At the LAK on r2SCAN geometries level, α-Ga₂O₃ (R-3c) with Ta at 3.12% of the Ga positions and a dopant density of 1.3 × 10²¹ /cm³ (neutral dopants repeated periodically, r2SCAN lattice constants of the undoped host, site symmetry 1, SOC neglected) (remark: not checked against measurements; another form is close in energy, and other methods may prefer it) shows a band center of the lowest majority-spin Ta d-derived CB state above the valence-band maximum of 4.07 eV, a bottom of the lowest majority-spin Ta d level in the conduction band, above the valence band edge of 4.06 eV, an upper edge of the lowest majority-spin Ta d band in the conduction band, above the VBM of 4.07 eV, an occupancy of the lowest majority-spin Ta d level in the conduction band of 100 % and a localisation on the Ta atom of the lowest majority-spin Ta d band in the conduction band of 77 %.
At the r2SCAN+rVV10 level, the reaction In-O + H2S → In-SH + H-O of one molecule with one In-O bond in In₂O₃ in non-crystalline form (one In–O bond (2.36 Å, chosen for a low saddle-point energy), In under attack 6-fold coordinated by O, leaving O 4-fold by In at 93°, 93° and 134° to the bond) (remark: this method missed its lab check on reaction energies; a learned potential made the glass; other bonds change too; the search is unsure in glasses with a metal; the molecule falls apart with no barrier) shows a free energy change of the reaction at 25 °C with every gaseous species at 1 bar of 2.07 eV, a free energy change of the reaction at 400 °C with every gaseous species at 1 bar of 2.75 eV and a free energy change of the reaction at 900 °C with every gaseous species at 1 bar of 3.60 eV.
According to r2SCAN+rVV10//rev-vdW-DF2, the surface reaction AlH(CH₃)₂* → Al(CH₃)₂* + H* over Al-terminated RuAl(100) with a preadsorbed cyclopentadienyl density of 3.1 per nm² (A = 1.61 nm²) (remark: the same calculation in rev-vdW-DF2 missed its lab check on clean surfaces' barriers; any barrier to entering the layer is left out) has an apparent activation energy relative to the gas-phase reactant of -0.28 eV.
According to r2SCAN-D4//ωB97X-D3(BJ), the reactant complex of the gas-phase ligand exchange MoHCl3 + BH3 → MoH2Cl2 + BH2Cl (triplet) (remark: not checked against measurements) has a H − H(separated reactants) at 298 K of -125.5 kJ/mol.
According to HISS, a Ge dangling bond (backed by two Si and one Ge) near the interface of SiO2 on relaxed Si0.75Ge0.25(001) (0.9 Å into the Si0.75Ge0.25 from interface 1, total charge 0, reaction: Ge• + NH3 → Ge-NH2 + H) (remark: one path at one site in one model; the bonds that change differ from those named; the released atom ends up bonded, not free; not checked against measurements) has a ΔETS vs. DB⁰ + NH₃(g) of 1.36 eV and a final-state energy on the reaction path, measured from the unreacted neutral dangling bond and isolated NH₃ of 1.24 eV.
At the HSE06 on r2SCAN geometries level, an O atom (bonded to 1 In, 1 Ga and 2 Zn; to 2 In and 2 Zn without the defect; 3.76 Å from the defect) at an O vacancy holding one H (charge -1; as H on metal; the missing O was bonded to 1 In, 1 Ga and 2 Zn; nearest metals Ga at 1.7 Å, Zn at 1.9 Å, In at 2.1 Å, Zn at 2.2 Å and Zn at 3.4 Å) in amorphous InGaZnO₄ quenched at 270 K/ps (remark: such values missed their lab check; a learned potential made the glass; metals trap two of the electrons, and in HSE06 such forms are almost never as stable as charge +1) shows a NQCC C_Q for ¹⁷O of 2.31 MHz.
At the HSEsol level, a complex of a Ca-on-La substitution and a Ca-on-La substitution (CaLa–CaLa) in rhombohedral LaAlO₃ (energetically preferred configuration in each charge state) (remark: rough, as the host's stress is far from linear; the supercell may bias an open shell's anisotropy; not checked against measurements) shows a lowest principal value of the force dipole tensor at defect charge q = +1, Fermi level at the top of the valence band (positive when it dilates the crystal) of -11.5 eV, a middle of the three eigenvalues of the elastic dipole P, charge state q = +1, Fermi level pinned at the VBM, P > 0 for expansion of -3.9 eV and a highest principal component of the elastic dipole tensor, P_max (charge state +1, Fermi level at the valence band maximum, positive for expansion of the host) of 2.5 eV.
According to LAK on r2SCAN geometries, an O atom (bonded to 2 Ga and 1 Zn; 3.21 Å from the defect) at interstitial H (charge -1; as a hydroxyl; nearest metals Ga at 2.4 Å, Ga at 2.5 Å, In at 2.5 Å, Ga at 3.3 Å and Ga at 3.5 Å) in non-crystalline In–Ga–Zn oxide with [In]:[Ga]:[Zn] = 1:4:1 (remark: such values missed their lab check; a learned potential made the glass; the structure isn't a minimum in HSE06; metals trap two of the electrons, and in HSE06 such forms are almost never as stable as charge +1; includes a lasting rearrangement of the glass) has a NQCC C_Q for ¹⁷O of 2.75 MHz.